{"formula": "Mo(110) (clean surface)", "case": "surface Mo atom (bonded to H and 10 Mo; level with the adsorbate-free surface's top heavy atom; one of 2 alike) beside reacted Mo(C6H6)2 (split into C12H11Mo (on Mo) and H (on Mo)), adsorbed at a surface density of 0.89 × 10¹⁴ per cm²", "xc": "r²SCAN ΔSCF on r²SCAN+rVV10 geometries", "remark": "its lab check passed, but had no case like this; other products may be lower", "Mo 3d5/2 XPS peak position on a Fermi-referenced binding-energy scale calibrated with one measured line [eV]": 227.72, "Mo 3d5/2 core-level shift with respect to the substrate line [eV]": -0.18, "initial-state contribution to the Mo 3d5/2 core-level shift relative to the substrate peak [eV]": -0.10, "final-state (screening) contribution to the Mo 3d5/2 binding energy shift from the substrate line [eV]": -0.08}
{"formula": "amorphous SiO2 between Mo(110) electrodes with 1.8 more O per nm²", "case": "Mo atom (bonded to 14 Mo at 2.72 to 3.20 Å; 4.4 Å into the electrode from the electrode's outer plane) in a stack", "xc": "LAK ΔSCF on r²SCAN geometries", "remark": "atoms' shifts narrowly missed their lab check; one small model of the interface; the stack has a lower, rebuilt form", "Fermi-level-referenced Mo 3d5/2 binding energy (calibrated with one measured line) [eV]": 228.12, "Mo 3d chemical shift from the mean binding energy in the electrode interior [eV]": 0.00}
{"formula": "(101) surface of α-cristobalite SiO₂ with a single-silanol density of 4.9 nm⁻²", "case": "Mo atom (in C8H19MoN2; bonded to H and 2 N, and to O of the surface) of the adsorbed product of the step O-Mo(NtBu)2(NMe2)* → O-MoH(NtBu)2* + MeN=CH2 (earlier: Mo(NtBu)2(NMe2)2 binds at O-H and loses NMe2 as HNMe2), adsorbed at a surface density of 0.61 × 10¹⁴ per cm²", "xc": "PBEsol ΔSCF on r²SCAN+rVV10 geometries", "remark": "its lab check passed, but had no case like this; its calibration, in a metal, may not carry over; the product may have lower forms; less sure for a transition metal in a compound", "Mo 3d5/2 XPS binding energy referred to the vacuum level of the surface before adsorption and calibrated to a single measured peak [eV]": 235.59}
{"formula": "Mo(110)/a-Al₂O₃/Mo(110) (+6.2 O/nm²)", "case": "Mo atom (bonded to 2 O at 2.06 to 2.15 Å and 6 Mo at 2.51 to 3.19 Å; in the electrode's outer plane) in a stack", "xc": "r²SCAN ΔSCF", "remark": "atoms' shifts narrowly missed their lab check; one small model of the interface; the stack has a lower, rebuilt form", "Fermi-level-referenced Mo 3d5/2 binding energy (calibrated with one measured line) [eV]": 228.42, "Mo 3d chemical shift from the mean binding energy in the electrode interior [eV]": 0.35}
{"formula": "Si0.5Ge0.5(100)-(2×1), with one H on each dimer atom", "case": "Mo atom (in ClMoO2; bonded to 2 O and Cl, and to Si of the surface) of the adsorbed product of the step Si-H* + MoO2Cl2 → Si-MoO2Cl* + HCl, coverage 0.82 per nm²", "xc": "PBEsol ΔSCF on r²SCAN+rVV10 geometries", "remark": "its lab check passed, but had no case like this; one random arrangement of the alloy; its calibration, in a metal, may not carry over; the product may have lower forms; less sure, as electrons probably drifted into a level that the hole pulls down; less sure for a transition metal in a compound", "Mo 3d5/2 XPS binding energy referred to the vacuum level of the surface before adsorption and calibrated to a single measured peak [eV]": 234.85}
{"formula": "Si(100)-(2×1) with one NH₂ and one H coadsorbed on each dimer in a non-alternating arrangement along the row", "case": "Mo atom (in ClMoO2; bonded to 2 O and Cl, and to N of the surface) of the adsorbed product of the step N-H* + MoO2Cl2 → N-MoO2Cl* + HCl, adsorbed at a surface density of 0.85 × 10¹⁴ per cm²", "xc": "PBEsol ΔSCF on r²SCAN+rVV10 geometries", "remark": "its lab check passed, but had no case like this; its calibration, in a metal, may not carry over; the product may have lower forms; less sure, as electrons probably drifted into a level that the hole pulls down; functionals disagree widely; less sure for a transition metal in a compound", "Mo 3d5/2 XPS binding energy referred to the vacuum level of the surface before adsorption and calibrated to a single measured peak [eV]": 235.21}
{"formula": "hydroxylated rutile SnO2(110), with 4.7 terminal OH and 4.7 bridging OH per nm²", "case": "Mo atom (in ClMoO2; bonded to 2 O and Cl, and to O of the surface) of the adsorbed product of the step O-H* + MoO2Cl2 → O-MoO2Cl* + HCl, adsorbed at a surface density of 0.78 × 10¹⁴ per cm²", "xc": "r²SCAN ΔSCF on r²SCAN+rVV10 geometries", "remark": "its lab check passed, but had no case like this; its calibration, in a metal, may not carry over; the product may have lower forms; less sure, as electrons probably drifted into a level that the hole pulls down; functionals disagree widely; less sure for a transition metal in a compound", "Mo 3d5/2 XPS binding energy referred to the vacuum level of the surface before adsorption and calibrated to a single measured peak [eV]": 237.56}
{"formula": "clean (111) facet of bixbyite-structured In₂O₃", "case": "Mo atom (in ClMoO2; bonded to 2 O and Cl, and to O of the surface) of the adsorbed product of the step MoO2Cl2 → MoO2Cl* + Cl*, adsorbed at a surface density of 0.56 × 10¹⁴ per cm²", "xc": "HSE06 ΔSCF on r²SCAN+rVV10 geometries", "remark": "its lab check passed, but had no case like this; its calibration, in a metal, may not carry over; the product may have lower forms; less sure, as electrons probably drifted into a level that the hole pulls down; functionals disagree widely; less sure for a transition metal in a compound", "Mo 3d5/2 XPS binding energy referred to the vacuum level of the surface before adsorption and calibrated to a single measured peak [eV]": 238.63}
{"formula": "pristine (0001) facet of hexagonal-phase La₂O₃", "case": "Mo atom (in ClMoO2; bonded to 2 O and Cl, and to 2 O of the surface) of the adsorbed product of the step MoO2Cl2 → MoO2Cl* + Cl*, adsorbed at a surface density of 0.83 × 10¹⁴ per cm²", "xc": "PBEsol ΔSCF on r²SCAN+rVV10 geometries", "remark": "its lab check passed, but had no case like this; its calibration, in a metal, may not carry over; the product may have lower forms; a little less sure, as it converged slowly; functionals disagree widely; less sure for a transition metal in a compound", "Mo 3d5/2 XPS binding energy referred to the vacuum level of the surface before adsorption and calibrated to a single measured peak [eV]": 235.78}
{"formula": "bare Cu(111)", "case": "Mo atom (in ClMoO2; bonded to 2 O and Cl, and to Cu of the surface) of the adsorbed product of the step MoO2Cl2 → MoO2Cl* + Cl*, coverage 1.14 per nm²", "xc": "PBEsol ΔSCF on r²SCAN+rVV10 geometries", "remark": "its lab check passed, but had no case like this; its calibration, in a metal, may not carry over; the product may have lower forms; less sure for a transition metal in a compound", "Mo 3d5/2 XPS peak position on a Fermi-referenced binding-energy scale calibrated with one measured line [eV]": 229.37}
{"formula": "bare AlN (10-10) substrate", "case": "Mo atom (in ClMoO2; bonded to 2 O and Cl, and to 2 N of the surface) of reacted MoO2Cl2 (split into ClMoO2 (on Al and N) and Cl (on Al)), adsorbed at a surface density of 1.08 × 10¹⁴ per cm²", "xc": "HSE06 ΔSCF on r²SCAN+rVV10 geometries", "remark": "its lab check passed, but had no case like this; its calibration, in a metal, may not carry over; other products may be lower; less sure, as electrons probably drifted into a level that the hole pulls down; functionals disagree widely; less sure for a transition metal in a compound", "Mo 3d5/2 XPS binding energy referred to the vacuum level of the surface before adsorption and calibrated to a single measured peak [eV]": 237.00}
{"formula": "W(110) (clean surface)", "case": "Mo atom (in ClMoO2; bonded to 2 O and Cl, and to 2 W of the surface) of reacted MoO2Cl2 (split into ClMoO2 (on W) and Cl (on W)), adsorbed at a surface density of 0.88 × 10¹⁴ per cm²", "xc": "RPBE ΔSCF on r²SCAN+rVV10 geometries", "remark": "its lab check passed, but had no case like this; its calibration, in a metal, may not carry over; other products may be lower; less sure for a transition metal in a compound", "Mo 3d5/2 XPS peak position on a Fermi-referenced binding-energy scale calibrated with one measured line [eV]": 228.45}
{"formula": "Rh(111) (clean surface)", "case": "Mo atom (in Cl4Mo; bonded to 4 Cl, and to 3 Rh of the surface) of the adsorbed product of the step MoCl5 → MoCl4* + Cl*, adsorbed at a surface density of 1.01 × 10¹⁴ per cm²", "xc": "RPBE ΔSCF on r²SCAN+rVV10 geometries", "remark": "its lab check passed, but had no case like this; its calibration, in a metal, may not carry over; the product may have lower forms; about the mean of a spin-split line; less sure for a transition metal in a compound", "Mo 3d5/2 XPS peak position on a Fermi-referenced binding-energy scale calibrated with one measured line [eV]": 228.39}
{"formula": "O(2×2)/Ru(0001) surface with hcp-site O at 1/4 ML coverage", "case": "Mo atom (bonded to 5 Cl, and to O of the surface) of intact adsorbed MoCl5, adsorbed at a surface density of 0.99 × 10¹⁴ per cm²", "xc": "r²SCAN ΔSCF on r²SCAN+rVV10 geometries", "remark": "its lab check passed, but had no case like this; its calibration, in a metal, may not carry over; at best metastable, as a reacted form is lower; about the mean of a spin-split line; less sure for a transition metal in a compound", "Mo 3d5/2 XPS peak position on a Fermi-referenced binding-energy scale calibrated with one measured line [eV]": 228.67}